Formula & Case & Theory & Remark & ⁶⁷Zn quadrupole coupling C_Q (eQV_zz/h) [MHz] \\
\hline
InGaZnO₄ in the amorphous phase & Zn atom (bonded to 4 O; 2.40 Å from the defect) at interstitial H (charge -1; as a hydroxyl; nearest metals Zn at 2.4 Å, Zn at 2.4 Å, Zn at 2.5 Å, In at 2.7 Å and Ga at 2.8 Å) & LAK on r2SCAN geometries & such values missed their lab check; a learned potential made the glass; metals trap two of the electrons, and in HSE06 such forms are almost never as stable as charge +1; includes a lasting rearrangement of the glass & -28.9 \\